Computed values

Si(100)-(2×1):F with one F per dimer Si atom, one impact of a neutral 50 eV Ar atom, 55° off-normal incidence, trajectory 1.84 Å from F sitting 1.5 Å above the top and 1.23 Å from F sitting 1.5 Å above the top, 0 K substrate, depths referenced to the uppermost host atom, positive downward, negative above it / r²SCAN molecular dynamics (remark: one trajectory, not a mean) / nearest-neighbor distance dNN of the projectile at 0.8 fs: 3.27 angstrom / nearest-neighbor distance dNN of the projectile at 5 fs: 2.97 angstrom / nearest-neighbor distance dNN of the projectile at 9.2 fs: 2.74 angstrom / nearest-neighbor distance dNN of the projectile at 13.4 fs: 2.31 angstrom / nearest-neighbor distance dNN of the projectile at 17.6 fs: 2.01 angstrom / nearest-neighbor distance dNN of the projectile at 21.9 fs: 1.97 angstrom